1. C$_8$H$_{10}$BaN$_2$O$_7$ (C2/c, No. 15): r2SCAN+rVV10 cell volume per atom 9 Å^3/atom
2. Sn$_5$SbSe$_7$ (Cmcm, No. 63): r2SCAN+rVV10 Sn 5s contribution to N(E$_F$) in states per eV per Sn atom 0.24, Sn 5p contribution to N(E$_F$) in states per eV per Sn atom 0.12, Sb 5s contribution to N(E$_F$) in states per eV per Sb atom 0.022, Sb 5p contribution to N(E$_F$) in states per eV per Sb atom 0.23, Se 4p contribution to N(E$_F$) in states per eV per Se atom 0.35
3. LiSn2SbTe4 (P2/m): r2SCAN+rVV10 Li–Te nearest-neighbor distance 2.99 Å, Sb–Te nearest-neighbor distance 3.06 Å, Sn–Te nearest-neighbor distance 3.10 Å
4. NiMnO$_2$F$_2$ (P2/c, No. 13): r2SCAN+U avg. Bader charge (Ni) 1.48 e, avg. Bader charge (Mn) 2.05 e, avg. Bader charge (O) -1.03 e, avg. Bader charge (F) -0.74 e
5. NiSc2N2 (I4/mmm): r2SCAN meta-GGA avg. Bader charge (Ni) -0.13 e, avg. Bader charge (Sc) 1.82 e, avg. Bader charge (N) -1.75 e
6. FrAuPuSe$_3$ (Cmcm, No. 63): r2SCAN+rVV10 shifted to the HSE06 gap n (E ∥ a, λ = 589 nm) 2.27, refractive index along the b axis at 589 nm 2.66, real part of the refractive index for E ∥ c at 589 nm 1.39
7. C5H6MnN8 (Fdd2): r2SCAN+rVV10 shifted to the HSE06 gap refractive index n (λ → ∞) 1.86, high-frequency relative permittivity 3.47, real refractive index (589 nm) 1.96, long-wavelength birefringence 0.374, birefringence Δn at 589 nm 0.408, direct optical absorption onset E$_{onset}$ at 1 μm⁻¹ 2.21 eV
8. LuAgOTe (P4/nmm): r2SCAN shifted to the HSE06 gap calculated absorption onset relative to the band gap 0.22 eV, direct optical absorption onset E$_{onset}$ at 10 μm⁻¹ 2.57 eV, optical absorption coefficient for vertical transitions at a wavelength of 589 nm 2.2 per μm, ideal PCE at 0.5 μm absorber thickness (direct transitions only) 19.8 %
9. Li$_4$(O$_2$)$_9$ (P2$_1$/c, No. 14): r2SCAN meta-GGA m$_h$* at 23° from [101] 5.0 m_0, m$_h$* at 24° from [10$\bar{1}$] 9.8 m_0, effective hole mass parallel to b 21 m_0
10. La$_8$As$_3$PS$_4$ (R$\bar{3}$m, No. 166): r2SCAN+rVV10 interband contribution to ε$_2$ at 3 eV 5.4, interband contribution to ε$_2$ at 5 eV 6.9
11. Ca$_3$La$_2$Pd$_2$ (C2/m, No. 12): r2SCAN meta-GGA magnetization M 0.1 μB per atom
12. Rb$_3$La$_2$PuSe$_6$ (C2/m, No. 12): r2SCAN+rVV10 onset of opposite-spin states below the top of the valence band 1.06 eV, energy separation between the spin-up and spin-down conduction band minima 0.66 eV